Crystal & System & Method & Remark & Decadic logarithm of the reverse reaction rate constant, k in s⁻¹, at 250 °C & log10 γ (γ = reaction probability per collision) at 250 °C \\
\hline
amorphous HfO$_{2}$ film surface with an areal OH density of 6.7/nm² & reaction [C6H6N]* + Hf(OiPr)4 → OiPr* + [C6H6N]Hf(OiPr)3 (Hf(OiPr)4 = tetraisopropoxohafnium) at a full inhibitor layer of aniline (bound by aniline + OH* → C6H6N* + H2O; 4.2 per nm²), cell footprint 1.19 nm², gas pressure set to 10 Pa & transition-state theory on rev-vdW-DF2//r²SCAN+rVV10 & not checked against measurements; from a constrained structure, not a true saddle; one patch of a glass that a learned potential made; with estimated vibrations & 1.4 & -18.9 \\